- monoclinic-phase (001) HfO₂ on top of a-SiO₂, Hf atom (bonded to 6 O at 1.97 to 2.19 Å; 2.4 Å from the defect's centre; 1.2 Å into the monoclinic HfO2 from the interface) at an O vacancy (charge +2; 0.8 Å into the monoclinic HfO2 from the interface) in a stack: PBEsol ΔSCF on HSE06 geometries (remark: atoms' shifts narrowly missed their lab check; one small model of the interface; the frozen core made Hf's shifts 21% too large in test molecules) Hf 4f BE shift vs. the same atom without the defect 0.86 eV, initial-state component of the Hf 4f CLS vs. the same atom in the defect-free cell 0.94 eV, final-state relaxation contribution to the Hf 4f BE shift vs. the same atom with no defect -0.08 eV